crystal & system & functional & remark & in vacuo electronic energy contribution to the free energy of activation at 25 °C [kJ/mol] & implicit solvation contribution to the free energy barrier at 25 °C [kJ/mol] & ZPE contribution to ΔG‡ at 25 °C [kJ/mol] & thermal enthalpy part of the Gibbs energy barrier at 25 °C [kJ/mol] & entropic barrier −TΔS‡ at 25 °C [kJ/mol] \\
\hline
aqueous cleavage of the Si-As bond of SiH2(OH)-AsH2 (a cluster model of arsenic-doped silicon) by F⁻ with NH4⁺ & 1 M pre-complexed etchant, +3 explicit H2O, associative route & ωB97M-V/SMD//B3LYP-D4 & this method missed its lab check & -24.8 & 3.8 & 8.4 & 0.8 & 49.5 \\
aqueous cleavage of the Ga-O bond of Ga(OH)2(H2O)-OZn(OH)(H2O)2 (a cluster model of an oxide of In, Ga, Zn or Sn, such as IGZO or ITO) by H2O2 (keeping its O-O bond) & 3 additional explicit H₂O, etchant at 1 mol L⁻¹, path starting with binding of the new group at the metal center & ωB97M-V/SMD//B3LYP-D4 & this method missed its lab check; the metal has fewer neighbors than in many solids, so may react far more easily than its film; the metal may hold too few waters; ωB97M-V's barriers on metals are below measured ones; forms with a further bridge, which can be much lower, were left out & 142.6 & -97.5 & -7.8 & 2.1 & -3.1 \\